formula, symmetry, case, method, remark, substitution energy [eV]
MgLa2Zn, P4/mmm, "Zr substituting for La, 1 in 16", PBEsol, -, 0.77
PbTi3O7, P2_1/m, "Ge atom occupying a Pb lattice site, 1 in 4", AM05, doubtful: it includes the strain energy of another functional's geometry, 0.60
BaHf3N4, P63/mmc, "C substituting for N (3-fold site), 1 in 24", PBEsol, -, 2.63
ZrIrSn, P-62c, "Au atom occupying an Ir lattice site (10-fold site), 1 in 12", PET-OMat-S (machine-learned potential), -, 0.45
MgP2, Cmce, "Te atom occupying a P lattice site (4-fold site), 1 in 24", r2SCAN+SOC, doubtful: it includes the strain energy of another functional's geometry, 1.59
BaIn4Ge2, P42/mnm, "Sn substituting for Ge, 1 in 8", PBEsol, -, -0.11
magnesium ditantalate, P4_2/mnm, "Ge atom occupying a Ta lattice site, 1 in 8", PET-OMat-S (machine-learned potential), -, 6.29
SrFe2P4, I4/mmm, "Se atom occupying a P lattice site, 1 in 16", SG4, doubtful: it includes the strain energy of another functional's geometry, 0.86
lanthanum stannate, Fd-3m, "Sc atom occupying a Sn lattice site, 1 in 8", SevenNet-l3i5 (machine-learned potential), -, -3.30
Rb4KNaSb2, P-6m2, "As atom occupying a Sb lattice site (next to 3 K and 8 Rb), 1 in 8", MACE-MPA-0 (machine-learned potential), -, 0.33
NbPd5Ag2, I4/mmm, "Au substituting for Pd (next to 4 Ag, 2 Nb and 6 Pd), 1 in 20", r2SCAN+D3(BJ)-ATM, -, 0.23
PdIn, Pm-3m, "Sc atom occupying an In lattice site, 1 in 16", PET-OMat-S (machine-learned potential), -, -1.36
FeCoNiAl, F-43m, "Ir substituting for Co, 1 in 8", HSE06, doubtful: it includes the strain energy of another functional's geometry, -0.39
ScMn4Al8, C2/m, "Zn atom occupying an Al lattice site (12-fold site), 1 in 16", optPBE-vdW, -, 0.68
lutetium digermanate, C2/m, "Cl atom occupying an O lattice site (site 3 of 3), 1 in 21", HSE06, -, 3.98
Ba3Ag8Ga3, P-1, "La atom occupying a Ba lattice site (17-fold site), 1 in 6", PET-OMat-S (machine-learned potential), -, -0.52
ordered Cd0.75Hg0.25Se, Pmn2_1, "Au atom occupying a Hg lattice site, 1 in 4", HSE06, doubtful: it includes the strain energy of another functional's geometry, 1.84
Zr6CI12, R-3, "Te atom occupying an I lattice site (3-fold site), 1 in 24", MACE-MPA-0 (machine-learned potential), -, 0.57
CrGaSe3, Cc, "Ti atom occupying a Cr lattice site, 1 in 6", r2SCAN+rVV10, -, -1.03
W3Mo3RuIr, R3, "Cu substituting for Ir, 1 in 4", HSE06, doubtful: it includes the strain energy of another functional's geometry, 1.42
Cu3AsS4, P-43m, "F atom occupying a S lattice site, 1 in 16", PBEsol, -, -1.78
YbAu4, C2/m, "Li atom occupying an Au lattice site, 1 in 24", MACE-MPA-0 (machine-learned potential), -, -0.59
Mg2YPd, Cmcm, "Pt atom occupying a Pd lattice site, 1 in 6", r²SCAN, -, -0.89
Ag3SbS2Se2, C2, "Br atom occupying a S lattice site, 1 in 8", r2SCAN+SOC, doubtful: it includes the strain energy of another functional's geometry, -0.29